Calculated properties

When a-InZnO (In:Zn = 1:2) (without defects) is calculated with LAK ΔSCF on r2SCAN geometries (remark: such values missed their lab check; a learned potential made the glass), the Δ⟨BE(O 1s) − BE(In 3d)⟩ vs crystalline In₂O₃, mean of 7 quenched samples is -0.04 eV, the lowest value over 7 quenched samples of the change in the mean O 1s less In 3d binding-energy difference relative to crystalline In₂O₃ is -0.09 eV, the highest value over 7 quenched samples of the change in the mean O 1s less In 3d binding-energy difference relative to crystalline In₂O₃ is 0.04 eV, the run-to-run scatter (1σ, 7 melt-quench runs) of the change in average ΔEB(O 1s − In 3d) is 0.05 eV, the Δ⟨BE(O 1s) − BE(Zn 2p)⟩ vs crystalline ZnO, mean of 7 quenched samples is -0.52 eV and the lowest value over 7 quenched samples of the change in the mean O 1s less Zn 2p binding-energy difference relative to crystalline ZnO is -0.62 eV.
We ran r2SCAN on a Zn atom (with a share of the trapped electrons; neighbours O at 1.98, 2.01 and 2.09 Å; nearest metal Ga at 2.46 Å; 1.54 Å from the defect) at an O vacancy (charge 0; the missing O was bonded to 1 Ga and 2 Zn; nearest metals Ga at 1.5 Å, Zn at 1.5 Å, Zn at 1.9 Å, Ga at 3.0 Å and Zn at 3.3 Å) in amorphous Ga-Zn oxide (Ga:Zn = 1:2) (remark: not checked against measurements; a learned potential made the glass; with the core hole its sign may differ) and found that its Zn 1s XPS binding energy shift (initial-state approximation) referenced to the mean of all Zn sites in the defect-free film is 0.40 eV and its initial-state ΔBE(Zn 1s) vs. the same atom without the defect is 0.73 eV.
We ran HISS on a •N≡Si2Ga dangling bond with an added H, near the interface of Si₃N₄ on polar-face Al₀.₂₅Ga₀.₇₅N (d = 1.1 Å into a-Si₃N₄ from the metal-polar (0001) Al₀.₂₅Ga₀.₇₅N interface (#1)) (remark: one site in one model; a lower structure may be missing; not checked against measurements) and found that its passivation energy referenced to molecular H₂ (negative = exothermic, EF at mid-gap of Al₀.₂₅Ga₀.₇₅N) is -1.90 eV.
When an S vacancy near the interface of amorphous SiO₂ on single-layer MoS₂ (depth 1.5 Å in the MoS₂ monolayer from interface 1, 3 Mo neighbours) is calculated with HSE06+D3(BJ) (remark: one site in one model; a nearby site is lower; a lower state of another sort isn't counted; includes a wider rearrangement of the stack; not converged with the cell's size; a broken-symmetry spin state; this method missed its lab check), the effective electron correlation energy, U_eff, of the defect in charge state -1 is 0.68 eV.
We ran LAK on r2SCAN geometries on a hydroxyl's O at interstitial H (charge -1; with two electrons trapped on metals) in amorphous In-Ga oxide (In:Ga = 1:5) (remark: such values missed their lab check; a learned potential made the glass; some sites may ionize in a larger cell; some sites aren't minima in HSE06; most sites include a lasting rearrangement of the glass; most sites are probably less stable than at charge +1) and found that its ¹⁷O C_Q magnitude (mean of 33 sites) is 6.17 MHz, its minimum absolute nuclear quadrupole coupling constant C_Q of oxygen-17 among 33 sites is 4.32 MHz, its largest absolute ¹⁷O NQCC (C_Q) of 33 oxygen sites is 7.52 MHz, its standard deviation (1σ) of the magnitude of the ¹⁷O quadrupolar coupling constant C_Q over 33 sites is 0.79 MHz, its magnitude of the ¹⁷O quadrupole coupling constant C_Q (e²qQ/h), mean of 11 sites bonded to 2 Ga is 6.19 MHz and its magnitude of the ¹⁷O quadrupole coupling constant C_Q (e²qQ/h), mean of 4 sites bonded to 3 Ga is 6.03 MHz.
When an unsupported (1̄11) nanosheet comprising 6 cationic layers of m-HfO₂ (P21/c) (2 H₂O per face per 44 Å² cell, with 2 Y substituting Hf and 1 O vacancy in the same cell, dopants in the central layers) is calculated with PBEsol on r2SCAN+rVV10 geometries (remark: not checked against measurements; sensitive to the arrangement of H), the absolute change in vacuum-level offset upon doping is 0.45 eV.
When Si-C bond scission in Si(OH)₂F-CH₃ (low-k SiCOH cluster model) by aqueous F⁻ in the presence of NH₄⁺ (with 3 extra water molecules treated explicitly, 1 mol L⁻¹ preassembled etchant, via an associative pathway) is calculated with PBE0-D3(BJ)/SMD//B3LYP-D4 (remark: this method missed its lab check; the change with temperature is unreliable), the log10 of the Eyring rate constant per bond (s⁻¹) at 80 °C and 1 M preassociated etchant is -13.1.
When a C atom (in CH3; bonded to 3 H, and to Si of the surface) of reacted AlMe3 (split into C2H7AlO (with OH from the slab, with no bond to the surface) and CH3 (on Si)) on Si0.5Ge0.5(100), with OH on each dimer's Si and H on its Ge, on alternate sides of the row (coverage 0.82 per nm²) is calculated with HSE06 ΔSCF on r2SCAN+rVV10 geometries (remark: its lab check passed, but had no case like this; one random arrangement of the alloy; other products may be lower), the C 1s binding energy (referenced to the vacuum level of the adsorbate-free surface, calibrated to one measured line) is 288.57 eV.
When gaseous BH2(PH3) (name: dihydrido(phosphine)boron) is calculated with binary-encounter-Bethe (BEB) theory on G0W0 levels//ωB97X-D3(BJ) (remark: not checked against measurements), the electron energy at the peak of the ionisation cross section is 60 eV.
When an In atom (bonded to 5 O and 1 H; to 6 O without the defect; 1.93 Å from the defect) at an O vacancy holding two H (charge 0; as two H on metals; the missing O was bonded to 2 In and 2 Zn; nearest metals In at 2.2 Å, In at 2.2 Å, Zn at 2.4 Å, Zn at 3.1 Å and Zn at 3.1 Å) in amorphous In-Ga-Zn oxide (In:Ga:Zn = 2:1:3) is calculated with HSE06 on r2SCAN geometries (remark: such values missed their lab check, which had only other elements; a learned potential made the glass), the quadrupole coupling constant C_Q of ¹¹⁵In is -130 MHz.
We ran HSE06 on r2SCAN geometries on InN (P63mc) with Si on 6.25% of the In sites (2.0×10²¹ cm⁻³) (periodic array of neutral dopants, at the undoped r2SCAN lattice, no spin-orbit coupling) (remark: not checked against measurements) and found that its VBM shift upon doping, with host-core alignment is -0.048 eV, its VBM spectral weight is 78 %, its Si character at the top of the valence band is 0.2 %, its EC(doped) − EC(undoped) with the host cores aligned is -0.276 eV, its conduction-band-edge spectral weight after doping is 94 % and its Si character of the CBM is 3.1 %.
When SiH2(NHtBu)2 adsorbed on bare MgO(100) (undissociated, 0.71 molecules/nm²) is calculated with HSE06-D3//r2SCAN+rVV10 (remark: not checked against measurements), the binding energy to the surface (negative if bound) is -2.28 eV.
When an osmium-on-zinc substitution in wurtzite zinc oxide in P6₃mc (global-minimum configuration found for each charge state) is calculated with HSE06 (remark: the spin is unsure; not checked against measurements), the ΔE^f (q = +1, EF = Ev, hydrostatic, ΔV/V0 = -1.5%) is 121 meV, the E_form(ε_biax = -2%) − E_form(ε_biax = 0), (001) plane, q = +1, EF = EV is 357 meV, the E_form(ε_biax = +2%) − E_form(ε_biax = 0), (001) plane, q = +1, EF = EV is -354 meV, the strain-induced shift in formation energy for the lowest-energy defect orientation, uniaxial stress along [100], -1% strain, q = +1, EF = E_VBM is 45 meV and the strain-induced shift in formation energy for the lowest-energy defect orientation, uniaxial stress along [100], +1% strain, q = +1, EF = E_VBM is -76 meV.
When Ge on Si's site at the Si core of the 90° Shockley partial in SiC in F-43m (Burgers vector 1/6⟨112⟩, line along ⟨110⟩, glide plane (111), core structure: glide set, with the double-period reconstruction, one defect per 12.3 Å of line) is calculated with r2SCAN, the shortest interatomic distance to Ge at the core in charge state 0 is 1.94 Å, the q_Löwdin(Ge) at the dislocation core, defect charge q = 0 is 0.61 e, the separation between the most favourable binding site and the centre of the dislocation core in charge state 0 is 0.8 Å and the percentage excess in Voronoi volume, in the pristine core, at its preferred site in charge state 0 is 11.7 %.
We ran PBEsol on Ruddlesden-Popper Sr₅Ti₄O₁₃ with 2 La and 2 Na substituting for Sr per 2 formula units (lowest arrangement found, stress-free, space group Cc, the ideal Ruddlesden-Popper cell's axes a ≤ b, single domain at 0 K and fixed strain) (remark: the same calculation in r2SCAN+rVV10 missed its lab check; the cell is polar, so this may be a frozen ferroelectric's response; its symmetry isn't settled) and found that its lowest principal static dielectric constant is 26.1, its principal static dielectric constant ε2 (ε1 ≤ ε2 ≤ ε3) is 143 and its largest principal static dielectric constant is 178.
We ran LAK on r2SCAN geometries on a Ga atom (bonded to 5 O; 3.74 Å from the defect) at interstitial H (charge -1; as H on metal; nearest metals Zn at 1.8 Å, In at 1.9 Å, Ga at 2.9 Å, Zn at 2.9 Å and In at 3.1 Å) in amorphous multicomponent oxide with In, Ga and Zn cations in a mole ratio of 1:4:1 (remark: such values missed their lab check; a learned potential made the glass; usually not the lowest form at this charge) and found that its ⁷¹Ga QCC (C_Q) is -12.0 MHz.
We ran RPBE on rescaled r2SCAN geometries on a freestanding nanowire (growth direction [101̄0], diameter 0.44 nm) of Ta₂N (ditantalum nitride) in P3̄m1 (6 atoms per unit cell, composition Ta₄N₂, competing nonmagnetic solution) (remark: not checked against measurements; functionals differ widely on its moments; very sensitive to the Fermi level; another spin state competes) and found that its ballistic conductance per unit cross-sectional area along the wire at room temperature is 2.48 ×10¹⁵ S/m².
When the band of the Hf-F stretch of F bonded to two Hf (3 modes per cell) on amorphous HfO2 with 6.7 F per nm² (1.2 nm² cell) is calculated with r2SCAN+rVV10 (remark: not checked against measurements; one small patch, and a learned potential made the glass; less sure, as it couples to atoms that were held), the IIR per cell (E ⊥ surface) is 71 km/mol.
When a (001) superlattice of anatase TiO2 and GeO2 (5 and 1 cation planes in turn, stress-free, space group I-4m2, the ideal anatase cell's axes a ≤ b) is calculated with PBEsol (remark: not checked against measurements), the a-axis lattice constant is 3.744 Å, the b lattice parameter is 3.744 Å, the unit-cell edge length c is 9.625 Å and the V/Z is 33.73 Å3.
We ran PBEsol on the band of the torsion of CH3 bonded to three Mo (one mode per cell) at the reacting site after the step GaMe3 → GaMe2* + Me* on clean Mo(110) surface (in-plane cell area of 1.1 nm²) (remark: not checked against measurements; the product may have lower forms) and found that its IIR per cell (E ⊥ surface) is 0.0 km/mol.
We ran HSE06 on the complex formed by a carbon interstitial and a substitutional arsenic impurity in diamond (carbon) (charge 0, spin 1/2, about Cs symmetry, nucleus: C with 3 C at 1.33 to 1.45 Å and 1 As at 2.01 Å, part of the defect, 1.33 Å from the atom with the most spin) (remark: its atoms moved far from the named sites) and found that its principal ¹³C hyperfine coupling constant of smallest magnitude is -23.3 MHz, its principal ¹³C hyperfine coupling constant of intermediate magnitude is -24.8 MHz, its largest-magnitude principal value of the ¹³C hyperfine tensor is -30.5 MHz and its core-polarization contribution to the ¹³C isotropic hyperfine coupling constant is 2.56 MHz.
When a free-standing (-111) film of 6 cation layers cut from monoclinic (P21/c) ZrO2 (bare, doped with 1 Ta for Zr and 1 N for O per 44 Å² cell, dopants in the second cation layer) is calculated with r2SCAN+rVV10 (remark: not checked against measurements), the site-averaged tantalum effective coordination number is 6.7, the ⟨d_bond⟩ of Ta is 2.067 Å, the mean Ta Bader charge is 2.92 e, the mean number of cations bound to N is 4, the ⟨d_bond⟩ of N is 2.130 Å and the mean N Bader charge is -1.63 e.
We ran HSE06 on a scandium-on-silicon substitution in β-silicon nitride (charge 0, spin 1/2, about Cs symmetry, nucleus: Si with 4 N at 1.71 to 1.74 Å, 1.74 Å from the atom with the most spin, the higher in isotropic coupling's size of 2 such) (remark: the isotropic part lacks core polarization) and found that its A_iso(²⁹Si) is 25.7 MHz and its ²⁹Si anisotropic HFCC A_aniso (A∥ = A_iso + 2A_aniso) is -0.23 MHz.
When Cu migration by the vacancy mechanism in Ni2Al3 in P-3m1 (on Ni's site, paired with a vacancy of Ni) is calculated with PBEsol on r2SCAN geometries (remark: not checked against measurements; activation energies built on it missed their lab check), the migration barrier within the (001) plane is 2.77 eV, the upper bound on the 3D migration barrier is 2.79 eV and the highest saddle-point energy for solute jumps, relative to the most stable solute–vacancy pair is 1.92 eV.
We ran HSE06 on interstitial hydrogen in wurtzite beryllium oxide (total magnetic moment 0 μB for q = +1 and 1 μB for q = 0, metastable configuration at q = 0) (remark: one charge is never the lowest (negative U); such values missed their lab check) and found that its Franck–Condon relaxation energy in charge state +1 after a vertical transition from charge state 0 is 3.56 eV, its HR factor, q = +1, starting at the q = 0 geometry is 34, its effective mode energy in charge state +1, one-dimensional +1/0 configuration coordinate is 101 meV, its effective mode energy in charge state 0, one-dimensional +1/0 configuration coordinate is 81 meV and its FWHM at 0 K of the luminescence from hole capture by a centre of charge 0 is 1.17 eV.
When a rhodium-on-indium substitution in InAl₃P₄ in P4̄3m (ordered compound, μi set to the pure elements) is calculated with r2SCAN with HSE06 band edges (remark: not checked against measurements), the formation energy with the Fermi level at midgap is 1.77 eV and the lowest-formation-energy charge state at midgap is 0.00 e.
When an orthorhombic (Pca2_1) Hf₀.₅Zr₀.₅O₂(001) ferroelectric capacitor with W(110) electrodes at zero bias (8 cation planes thick, ordered alloy, bcc W strained to fit the film, abrupt single-domain model, polarization counted from cubic fluorite, with Mg in place of all the outermost cations and 1 O removed for each outermost cation at its top interface, at the top electrode) is calculated with LDA on r2SCAN+rVV10 geometries (remark: the same calculation in r2SCAN+rVV10 missed its lab check; includes any change in the interface's bonding), the switching-induced shift of the electron injection barrier (P away from minus toward the electrode) is 0.33 eV.
When a lithium-on-antimony substitution in BiSbTe₃ in P2/m (ordered alloy) is calculated with DD-RSH-CAM, the r_min(Li–Te), charge state q = -2 is 2.90 Å and the displacement of Li from the lattice site in charge state -2 is 0.09 Å.
When an added nitrogen atom in amorphous Mo₂C (one simulation cell, highest-energy saddle on the lowest-barrier system-spanning path, near neighbours Mo 1.92, 1.99, 2.08, 2.15 Å, without ZPE) is calculated with RPBE on rescaled r2SCAN geometries (remark: not checked against measurements; a cell of the glass isn't fully settled; the settled glass's own saddles weren't calculated, which makes the barrier unsure; for H in metallic glasses such barriers are mostly above the measured ones; a learned potential made the glass), the activation energy of permeability (per atom, from N₂ gas) is 1.59 eV and the diffusion energy barrier is 2.48 eV.
We ran PBEsol on HSE06 geometries on the complex formed by a zinc-on-gallium substitution and a manganese-on-gallium substitution in wurtzite gallium nitride in P6₃mc (charge -1, spin 2, about Cs symmetry, nucleus: Zn with 4 N at 2.02 to 2.09 Å, part of the defect, 3.11 Å from the atom with the most spin) and found that its ⁶⁷Zn quadrupolar coupling constant CQ is 10.4 MHz and its net spin within the atom's Voronoi cell is 0.002 electrons.
When a single Fe adatom at a close-packed step of fcc Co(100) is calculated with RPBE, the closest Co contact distance at the base of the step is 2.37 Å, the Bader charge at the step's foot is 0.22 e and the Hirshfeld local magnetic moment magnitude at the bottom of the step is 3.14 Bohr magnetons.
We ran binary-encounter-Bethe (BEB) theory on G0W0 levels//ωB97X-D3(BJ) on gaseous PbOF (name: fluorooxolead) (remark: not checked against measurements; too low, as an outer core shell is left out) and found that its total ionisation cross section σ_ion for 12 eV electrons is 0.133 Å², its total ionisation cross section σ_ion for 15 eV electrons is 0.825 Å², its total ionisation cross section σ_ion for 20 eV electrons is 2.24 Å², its total ionisation cross section σ_ion for 30 eV electrons is 4.23 Å², its total ionisation cross section σ_ion for 50 eV electrons is 6.02 Å² and its total ionisation cross section σ_ion for 70 eV electrons is 6.55 Å².